| Compound | Symmetry | Theory | Computed band gap [eV] | measured |
|---|---|---|---|---|
| trigonal HgHfF6 | P-31c | hybrid DFT (HSE06) | 5.82 | - |
| Y2Co3In | P63/mmc | DFT (r2SCAN) | 0.00 | - |
| CdSnSBr2 | Cmcm | r²SCAN+rVV10 | 2.49 | CdSnSBr2 (orthorhombic): band gap 2.72 eV |
| half-Heusler TiIrAs | - | DFT (PBE) | 0.67 | - |
| rhombohedral CaCdF4 | R-3m | hybrid DFT (HSE06) | 6.59 | - |
| orthorhombic CsWCl4 | Cmcm | r²SCAN+U | 2.73 | - |
| cubic CeIr5 | F-43m | DFT (PBE) | 0.00 | band gap 0 eV (AuBe5 type, a metal, no gap) |
| tetragonal ThHfTi2O8 | I-4 | DD-r²SCANH with spin-orbit coupling | 5.38 | - |
| tetragonal YPaBr8 | I-4 | hybrid DFT (HSE06) | 2.19 | - |
| monoclinic KSi3O5N | P21 | hybrid DFT (HSE06) | 6.56 | - |
| monoclinic Na3AgAu2Bi2 | C2/m | hybrid DFT (HSE06) | 0.00 | - |
| tetragonal Ba2BiF | P4/nmm | DFT (r2SCAN) | 0.53 | - |
| tetragonal sodium hexafluorophosphate | P42/mcm | hybrid DFT (HSE06) | 9.61 | - |
| rhombohedral RhBO3 | R-3c | hybrid DFT (HSE06) | 3.17 | - |
| tetragonal KMgAs | P4/nmm | r²SCANh | 2.23 | - |
| cubic lithium orthothiophosphate | P-43m | hybrid DFT (HSE06) | 4.20 | - |
| orthorhombic FeCo3AlSi | Immm | DFT (r2SCAN) | 0.00 | - |
| RbRa2Ta3O10 | Amm2 | r²SCANh | 3.34 | - |
| monoclinic KTaSe3 | P21/c | hybrid DFT (HSE06) | 0.58 | - |
| LiVO(PO4) | P-1 | r²SCAN+U | 1.62 | - |
| tetragonal NaBa2VO4(O2) | I4/mcm | hybrid DFT (HSE06) | 3.64 | - |
| trigonal KLu2AuO4 | P-3m1 | DD-r²SCANH with spin-orbit coupling | 4.18 | - |
| orthorhombic BaTa2Se4 | Cmm2 | hybrid DFT (HSE06) | 0.89 | - |
| Sr2As2O3Se2 | C2 | hybrid DFT (HSE06) | 2.73 | - |